Compound; Case; Method; Remark; net growth per cycle (GPC) of Rh at 100 °C [atoms/nm²]; net growth per cycle (GPC) of Rh at 200 °C [atoms/nm²]
rhodium thermal ALD on Rh(100), metal precursor dicarbonyl(cyclopentadienyl)rhodium(I), co-reactant H2O; doses: 10 Pa for 2 s then 100 Pa for 10 s, with 5 s purges; a mean-field microkinetic model on r2SCAN+rVV10//rev-vdW-DF2 (worse than guessing on published processes); "this model missed its lab check; the precursor already loosens a ligand as it lands; the model has no sink for the precursor's carbon, so any that stays limits growth; saturation is unsure, as dense layers rebuild the surface; no growth of Rh, with solid C favoured; that may be false, as this functional puts deposition too far uphill; a gap in growth may be false, as a full layer can jam in the model"; 0.00; 0.00